The reaction Si-H* + TiI4 → Si-I* + TiHI3 on Si(100)-(2×1) with H-Si-Si-H surface dimers (one H per dimer atom) (1.18 nm² surface unit cell) was studied in HSE06-D3(BJ)//r2SCAN+rVV10 (remark: not checked against measurements), where its reaction energy (from the separated reactants to the adsorbed products) equals -0.44 eV, its reaction energy (from the separated reactants to the separated products) equals 0.71 eV and its desorption energy of the gaseous product equals 1.15 eV.

An O atom (bonded to 2 Si at 1.61 to 1.63 Å with an angle of 131°; 1.1 Å into the amorphous SiO2 from the interface) in a stack of SiO2 on Ge(001) was studied in PBEsol ΔSCF on HSE06 geometries (remark: atoms' shifts narrowly missed their lab check; one small model of the interface), where its core-level O 1s binding-energy shift (relative to the mean line inside the amorphous SiO2) equals -0.58 eV, its initial-state part of the O 1s shift (relative to the mean line inside the amorphous SiO2) equals -0.07 eV and its final-state (screening) part of the O 1s shift (relative to the mean line inside the amorphous SiO2) equals -0.51 eV.

Within HSE06 hybrid DFT, antisite Si on the N sublattice neighboring a N vacancy (Si_N–V_N) in beta-trisilicon tetranitride (charge -3, spin 1/2, on the N site with 3 Si at a mean 1.74 Å and the N site with 3 Si at a mean 1.74 Å, about C1 symmetry, nucleus: Si with 4 N at 1.69 to 1.75 Å, 5.23 Å from the atom with the most spin) is found to have a net spin on the atom (in its Voronoi cell) of 0.012 electrons, a net s spin on the atom (in its PAW sphere) of 0.005 electrons, a net p spin on the atom (in its PAW sphere) of 0.006 electrons and a net d spin on the atom (in its PAW sphere) of 0.001 electrons.

Within HSE06 on r2SCAN+rVV10 geometries, a free-standing rutile (P42/mnm) TiO2(101) slab with 4 cation layers (before adsorption) (remark: this method missed its lab check; the k-mesh can miss a band edge) is found to have an ionisation energy (from the bulk band edge, mean of both faces) of 7.59 eV.